- AlSiSe (space group R-3m): r2SCAN+D4 largest principal value of the lattice thermal conductivity tensor at 300 K from r²SCAN with van der Waals interactions 41.5 W/m-K
- monoclinic SiSeS (space group P2$_{1}$/c, #14): r2SCAN+D4 largest principal value of the lattice thermal conductivity tensor at 300 K from r²SCAN with van der Waals interactions 6.8 W/m-K
- monoclinic LiAgCl$_{4}$ (space group C2/c, #15): r2SCAN+rVV10 largest principal value of the lattice thermal conductivity tensor at 300 K from r²SCAN with van der Waals interactions 1.5 W/m-K
- trigonal HfSeS (space group P3m1, #156): r2SCAN+D4 largest principal value of the lattice thermal conductivity tensor at 300 K from r²SCAN with van der Waals interactions 14.4 W/m-K